a-Al2O3 with a surface OH coverage of 7.2 per nm², reaction [C5H7O2]* + WCl5 → Cl* + [C5H7O2]WCl4* at a full inhibitor layer of acetylacetone (enol) (bound by Hacac + OH* → C5H7O2* + H2O; 3.6 per nm²), less one molecule per cell,, 1.11 nm² cell, gas at 10 Pa / transition-state theory on optB88-vdW//r²SCAN+rVV10 (remark: not checked against measurements; a surface atom is drawn up, over an unknown barrier; from a constrained structure, not a true saddle; one patch of a glass that a learned potential made; the slab has a lower form; with estimated vibrations) / decadic logarithm of the rate coefficient in s⁻¹ for reaction out of the adsorbed state at 400 °C: 10.0
bare Cu(111), ordered monolayer of the carboxylic acid C7HF5O2 (R-COOH → RCOO* + ½ H2, R = pentafluorophenyl), 2.6 molecules per nm², 1 per cell / r²SCAN+rVV10 on rev-vdW-DF2 geometries (remark: not checked against measurements) / grafting energy per molecule from the vapour onto the ungrafted surface (favourable when negative): -1.12 eV / bare-substrate work function: 4.97 eV
gaseous GaO2⁻, singlet, anion of: gallium dioxide / ωB97X-D3(BJ) / distance from the gallium centre to a ligand oxygen atom: 1.683 Å / ∠O–Ga–O: 180 °
clean Si(100)-p(2×2) with buckled dimers, O atom (bonded to 2 Si of the surface) of reacted N2O (split into N2 (with no bond to the surface) and O (on Si)), coverage 0.85 per nm² / PBEsol ΔSCF on r²SCAN+rVV10 geometries (remark: not checked against measurements; other products may be lower) / O 1s XPS chemical shift referenced to the O atom bonded to N in the free N2O molecule: -5.59 eV
gaseous ZnCl(OtBu), name: (tert-butoxo)chlorozinc / ωB97M-V//ωB97X-D3(BJ) (remark: not checked against measurements) / vertical ionization energy: 9.68 eV / adiabatic ionization potential: 9.23 eV / adiabatic electron affinity (AEA): 0.77 eV / vertical detachment energy of the anion: 2.10 eV
SrTiO3 (perovskite), (111) film clamped to the lattice of SrNbO3, space group Cc / r²SCAN+rVV10 (remark: not checked against measurements) / fraction of O character at the top of the valence band: 0.98 / normalised weight w_Ti at the conduction band edge: 0.88 / normalised weight w_O at the conduction band edge: 0.09
amorphous InGaZnO4, metal with a share of the trapped electrons at an O vacancy holding one H (charge -1; with two electrons trapped on metals) / LAK on r²SCAN geometries (remark: such values missed their lab check, which had only other elements; a learned potential made the glass; some sites may ionize in a larger cell; some sites aren't minima in HSE06; some sites include a lasting rearrangement of the glass; most sites are probably less stable than at charge +1) / ¹¹⁵In C_Q magnitude (mean of the 5 sites with 5 O neighbors): 249 MHz
uncovered (110) face of molybdenum, surface Mo atom (bonded to H and 10 Mo, and to C of the adsorbate; 0.1 Å above the adsorbate-free surface's top heavy atom) beside reacted AlHMe2 (split into CH3Al (on Mo), H (on Mo) and CH3 (on Mo)), coverage 0.89 per nm² / r²SCAN ΔSCF on r²SCAN+rVV10 geometries (remark: its lab check passed, but had no case like this; other products may be lower) / Mo 3d5/2 core-level binding energy (CLBE, Fermi-level reference, aligned to one measured peak): 227.82 eV / binding energy offset of the molybdenum 3d5/2 photoemission peak from the substrate's own peak: -0.08 eV / Mo 3d5/2 core-level shift excluding final-state screening, relative to the same line of the substrate: 0.09 eV / Mo 3d5/2 final-state shift vs. the substrate line: -0.17 eV
MgNi2Sn (No. 225), r2SCAN structure / r²SCAN with spin–orbit coupling / Sharvin conductance per unit area through the (001) plane: 0.899 ×10¹⁵ S/m² / Sharvin conductance per unit area through the (110) plane: 0.909 ×10¹⁵ S/m² / Sharvin conductance per unit area through the (111) plane: 0.930 ×10¹⁵ S/m²
tetragonal HfO2:Si (P42/nmc, Si at 6.25% of cations), clamped to the polar phase's (001) plane at -2% biaxial strain, in its own lowest orientation, one quasi-random Hf30Si2O64 cell / DFT (PBEsol) (remark: not checked against measurements; the tetragonal cell is distorted, and is tetragonal only on average) / average ion-clamped dielectric constant ε∞: 4.98
an isolated pair of neutral Ne and Cs atoms, lowest electronic state found, relative to the separate atoms / scalar-relativistic MP2 (remark: not checked against measurements; the basis may hold a barely bound electron too tightly) / potential energy of interaction with the atoms 0.35 Å apart: 2782.8 eV
Ge(001)-(2×1) with all other surface sites capped by Cl, reaction Cl* + H* → HCl(g) (recombinative desorption) at the two atoms of one dimer (Ge-Cl and Ge-H), 2.56 nm² cell / transition-state theory on rev-vdW-DF2//r²SCAN+rVV10 (remark: r2SCAN+rVV10 missed its lab check on barriers; the products lie above the transition state) / log10 of the rate constant in s⁻¹ at 300 °C: 2.0 / log10 of the rate constant in s⁻¹ at 400 °C: 3.7 / log10 of the rate constant in s⁻¹ at 500 °C: 4.9